Simulation summary

formula & symmetry & system & functional & remark & result \\
\hline
Cu2Ga2Te3S & C2 & Mg on Ga's site & HSE06 & - & (0/1-) charge transition level above the VBM 0.04 eV; (0/1-) charge transition level below the CBM 1.44 eV \\
cubic yttrium oxide & No. 206 & pair made of a missing oxygen atom and a missing oxygen atom (v_O–v_O) & HSE06 & - & (4+/3+) charge transition level above the VBM 2.49 eV; (4+/3+) charge transition level below the CBM 3.17 eV; (3+/2+) charge transition level above the VBM 2.72 eV; (3+/2+) charge transition level below the CBM 2.94 eV; (2+/1+) charge transition level above the VBM 3.66 eV; (2+/1+) charge transition level below the CBM 2.00 eV \\
tetragonal erbium phosphate (ErPO₄) & No. 141 & erbium self-interstitial (Erᵢ) & HSE06 & 4f levels left out & (3+/1+) charge transition level above the VBM 4.11 eV; (3+/1+) charge transition level below the CBM 3.98 eV; (1+/1-) charge transition level above the VBM 5.39 eV; (1+/1-) charge transition level below the CBM 2.69 eV; (1-/3-) charge transition level above the VBM 6.67 eV; (1-/3-) charge transition level below the CBM 1.42 eV \\
8H-silicon carbide & No. 186 & missing silicon atom (v_Si), Wyckoff position 2b at (1/3, 2/3, 0.12) & r2SCAN with HSE06 band edges & - & (2+/1+) charge transition level above the VBM 1.47 eV; (2+/1+) charge transition level below the CBM 1.18 eV; (1+/1-) charge transition level above the VBM 1.91 eV; (1+/1-) charge transition level below the CBM 0.75 eV; (1-/2-) charge transition level above the VBM 2.59 eV; (1-/2-) charge transition level below the CBM 0.07 eV \\